Calculated properties

| Crystal | Space group | Case | Functional | Remark | Result |
|---|---|---|---|---|---|
| HgMnBr6 | C2/m | - | r2SCAN+rVV10 | - | density 5.417 g/cm³; average nearest-neighbor distance 2.491 Å; a-axis lattice constant 6.707 Å; unit-cell edge length b 10.96 Å; c lattice constant 6.540 Å; β (conventional cell) 110.4 ° |
| TiSi2-type RuAl2 | - | ε_biax = -2% in the (001) plane | PET-OMAD-S (machine-learned potential) | - | strain-induced change in total energy 12.24 meV/atom; average of the two in-plane principal stresses (tension taken as positive) -7.460 GPa |
| ordered GeS0.375Se0.5Te0.125 | P4/mmm, tetragonal | - | HSE06 | doubtful: it includes the strain energy of another functional's geometry | E_form -0.1 eV per atom |
| CaCu3O4 | Cmmm | -0.5% uniaxial strain along [010] | WC | - | average DOS within approximately ±0.2 eV of the Fermi level 0.374 states/eV per atom; maximum atom-resolved spin moment 0.000 μB |
| Sn5Pb2Si3 | Imm2 | -0.5% biaxial strain in the (001) plane | r²SCAN | - | longest Sn–X distance (X = first-shell neighbor) 2.872 Å |
| CaZn3In | I4mm, tetragonal | ε_biax = -2% in the (100) plane | GGA-PBEsol | - | calculated bandgap 0.0 eV |
| C2H6Hg | P21/c, monoclinic | - | rVV10 | - | E_form -0.1 eV per atom |
| Ba2SrCaP2O | Cmme | - | SevenNet-0 (machine-learned potential) | - | E_form -1.6 eV per atom |
| Th2NAsO | Cm, monoclinic | - | GGA-PBEsol | - | direction-averaged hole mass mh (harmonic mean) 0.799 m_e; G_VRH 72.92 GPa; E_VRH 185.8 GPa; highest Gamma-point phonon wavenumber of the calculated cell 530.5 cm-1; energy difference ΔE with respect to the P3m1 ordered configuration 1.226 meV/atom; polycrystalline Poisson's ratio ν (Hill average) 0.274 |
| Ru3Mo3Ni2 | P4mm | - | GGA-PBEsol | - | volume per atom 13 Å^3/atom |
| Sc2YB2N5 | R3m, rhombohedral | under 1.5 GPa pressure | r²SCAN | - | average DOS within approximately ±0.2 eV of the Fermi level 0.440 states/eV per atom |
| YCoIn5 | P4/mmm, tetragonal | uniaxial [001] strain of +1.6% | PBEsol+DMFT | - | long-time d-shell moment in the paramagnet (maximum over sites) 0.129 μB; maximum instantaneous local moment of a d shell 1.390 μB; quasiparticle mass enhancement 1.178 |